Simulation summary

r2SCAN+U run on pyroxmangite (MnSiO3) finished: magnetic moment = 0.00 μB/atom